DFT results

formula; symmetry; case; method; remark; specific surface energy [J m⁻²]
Ti2PdN; P63/mmc; (11-20) slab, t_film = 7.4 Å; PBEsol; -; 2.30
WNi2; P6/mmm; (10-10) surface, 10.5 Å film; LDA; doubtful: it includes the strain energy of another functional's geometry; 3.26